Crystal & Space group & Case & expt. & Theory & Remark & Result \\
\hline
monoclinic CoPt$_{3}$Si$_{8}$Ti$_{4}$ & Pm & - & - & r²SCAN & - & V/N 15.1 Å³ per atom \\
orthorhombic HfO$_{8}$Ti$_{3}$ & C222 & +0.75% axial strain in the [100] direction & - & LDA & - & m$_{e}$* 0.60 m_e \\
stishovite (SiO2) & P42/mnm & +2.4% shear strain between [001] and [100] & unstrained SiO2 (amorphous): electronic permittivity 2.25 & PBEsol & - & average high-frequency dielectric constant 3.513 \\
HfTa2Nb2N5 & I4mm & -0.75% biaxial strain in the (001) plane & - & PBE & doubtful & density of states N(E) averaged over approximately E$_{F}$ ± 0.2 eV 0.347 states/eV per atom; E$_{strain}$ 2.978 meV/atom \\
orthorhombic MnNiPd$_{2}$ & Pmm2 & - & - & PBEsol & - & distance from manganese to the furthest atom in its first coordination sphere 2.865 angstrom \\
rhombohedral N$_{2}$TiZr & R$\bar{3}$m & - & - & SCAN & - & density of states N(E) averaged over approximately E$_{F}$ ± 0.2 eV 0.394 states/eV per atom; mean carrier speed at the Fermi energy 6.815 10⁵ m/s \\
gallium mononitride & - & +1% axial strain in the [0001] direction & - & Stillinger-Weber (force field) & - & E$_{strain}$ 1.100 meV/atom; uniaxial tensile stress (negative in compression) 3.086 GPa \\
orthorhombic BNSi$_{2}$ & Pmm2 & - & - & PBEsol & - & density 3.094 g/cm³; nearest-neighbor distance averaged over all atoms 1.783 angstrom; a-axis length 2.599 angstrom; lattice parameter b 3.551 angstrom; lattice parameter c 4.708 angstrom; mean distance between the silicon site and the 4 closest atoms 2.211 angstrom \\